compound	symmetry	theory	result
orthorhombic BaMgSn	Pnma	DFT (r2SCAN)	calculated direct gap Eg^dir 0.26 eV; calculated electronic band gap Eg with SOC included 0.08 eV
monoclinic KGdP₂O₇·2H₂O	P2₁/c	hybrid DFT (HSE06)	calculated direct gap Eg^dir 6.83 eV
Mn2GaCr3S8	R-3m	hybrid DFT (HSE06)	calculated direct gap Eg^dir 1.80 eV
tetragonal Ba₄SrAu₂O₈	I4/mmm	hybrid DFT (HSE06)	calculated direct gap Eg^dir 2.80 eV; calculated electronic band gap Eg with SOC included 2.84 eV; calculated spin-orbit-corrected direct band-gap energy 2.84 eV
tetragonal TlHCl₂	I4/mcm	hybrid DFT (HSE06)	calculated direct gap Eg^dir 3.48 eV; calculated electronic band gap Eg with SOC included 3.23 eV; calculated spin-orbit-corrected direct band-gap energy 3.23 eV
orthorhombic NpSCl	Pmmn	hybrid DFT (HSE06)	calculated direct gap Eg^dir 3.05 eV
monoclinic C₈H₈N₂S₂	P2₁/c	hybrid DFT (HSE06)	calculated direct gap Eg^dir 3.15 eV; calculated electronic band gap Eg with SOC included 3.15 eV
YMoF6	R-3	hybrid DFT (HSE06)	calculated direct gap Eg^dir 4.65 eV